Computed values

| compound | case | theory | remark | result |
|---|---|---|---|---|
| amorphous InGaZnO4 of low density (5.24 g/cm³) | O atom (bonded to 1 Ga and 3 Zn; to 1 Ga and 2 Zn without the defect; 2.87 Å from the defect) at an O vacancy holding one H (charge +1; as H on metal; the missing O was bonded to 1 In, 2 Ga and 1 Zn; nearest metals Ga at 2.0 Å, Ga at 2.0 Å, Zn at 2.1 Å, In at 2.4 Å and Zn at 3.7 Å) | LAK on r2SCAN geometries | such values missed their lab check; a learned potential made the glass; the structure isn't a minimum in HSE06 | quadrupole coupling C_Q of ¹⁷O -2.36 MHz |
| (0001)-oriented crystalline SiO2 (α-quartz) with 9.7 geminal surface hydroxyls per nm² | C atom (in C8H25N4Zr; bonded to 3 H and N; one of 8 alike) of reacted Zr(NMe2)4 (turned into C8H25N4Zr (with H from the slab, on O)), adsorbed at a surface density of 0.70 × 10¹⁴ per cm² | PBEsol ΔSCF on r2SCAN+rVV10 geometries | its lab check passed, but had no case like this; other products may be lower | core-level C 1s binding energy (from the vacuum level of the adsorbate-free surface, calibrated to one measured line) 290.63 eV |